Simulation summary

compound	symmetry	case	functional	remark	result
MgY₂Se₃ (001) surface	I4/mmm	8.6 Å film	DFT-r2SCAN	-	specific surface energy 0.89 J m-2
rhombohedral KNbO3	R3m	In substituting for Nb, 1 in 7	DFT-HSE06	-	calculated largest energy gap near the Fermi level 3.140 eV; calculated HOMO-LUMO gap 0.000 eV; max. atomic spin moment m_s 0.169 Bohr magnetons
Hf₂SeTe₃	Pm	2D slab, 2 layers	rVV10	-	workfunction 4.91 eV
Co₂HfSi₂	I4/mmm	Mg-for-Co substitution, 1 in 10	MACE-MPA-0 (machine-learned potential)	-	ΔE_sub 2.11 eV
Hf2Ti4PdSb	Pm	-	HISS	-	density of states within about 0.4 eV of the Fermi energy 0.652 states/eV per atom; formation energy referenced to the Pm3̄ phases of Ti₆PdSb and Hf₆PdSb 27.17 meV per atom
RuBiAs	P21/c	-	vdW-DF2	-	calculated band gap 0.00 eV
BaMnWO₆ (112̄0) surface	P312	7.6 Å film	DFT-PBEsol	-	ionization potential (IP) 5.45 eV
VWSi4	P4/mmm	-	DFT-PBEsol	-	density of states within about 0.2 eV of the Fermi energy 0.311 states/eV per atom
Ta₅Nb₂Co₆ (101̄1) surface	R3̄m	8.4 Å film	r2SCAN+rVV10	-	density of states within about 0.2 eV of the Fermi energy 1.206 states/eV per atom
CdAl₄As₄Se	R3m	-	DFT (LDA)	doubtful: it includes the strain energy of another functional's geometry	ΔH_f -0.47 eV per atom
ScAsTe (100) surface	P4/nmm	5.8 Å film	DFT-HSE06	-	calculated band gap 0.00 eV
MgVSiO₅	Cc	neutral vacant vanadium site, 32-atom cell, from the pure elements	DFT-r2SCAN	-	formation energy E_f 9.27 eV
K₂TiF₅ (100) surface	Immm	4.0 Å film	DFT-PBEsol	-	net magnetic moment μ 0.12 μB per atom
orthorhombic indium orthovanadate	-	Ga-for-vanadium substitution, 1 in 6	r2SCAN+D3(BJ)-ATM	-	total magnetic moment per cell 2 Bohr magnetons; max. atomic spin moment m_s 0.801 Bohr magnetons
magnesium dicarbide	P4₂/mnm	Ba-for-Mg substitution, 1 in 8	WC	doubtful: it includes the strain energy of another functional's geometry	ΔE_sub 1.08 eV
Cs2NaCoF6	R-3m	-	r2SCAN0	-	calculated HOMO-LUMO gap 5.274 eV; max. atomic spin moment m_s 3.385 Bohr magnetons
NaInSe₂	R3̄m	Hg-for-In substitution, 1 in 7	LDA (VWN)	doubtful: the moment doesn't fit the electron count, so bands are partly filled on this k-mesh	total magnetic moment per cell 0.599 Bohr magnetons; max. atomic spin moment m_s 0.052 Bohr magnetons
TaW₂MoP₄ (112̄0) surface	P6̄m2	4.8 Å film	DFT-HSE06	-	workfunction 4.61 eV
In₂Te₄S	C2/m	-	r2SCAN+D3(BJ)	-	average volume per atom 32.4 Å^3/atom
YbAl₂Ge₂ (0001) surface	P3̄m1	6.7 Å film	MGGAC	4f levels left out	ionization potential (IP) 4.81 eV
La₄ZnAl₂ (101̄1) surface	R3̄m	8.9 Å film	HISS	-	calculated band gap 0.00 eV
cobalt(II) fluorosulfate	P3̄	2D slab, 1 layer	HISS	-	net magnetic moment μ 0.27 μB per atom
GeSi₂ (101) surface	I4₁/amd	15.2 Å film, hydrogen-capped	DFT (LDA)	-	calculated lowest direct band-gap energy E_dir 0.791 eV
Sr₆ZnIn	C2/m	K-for-Sr substitution (12-fold site), 1 in 24	DFT-HSE06	-	ΔE_sub 0.39 eV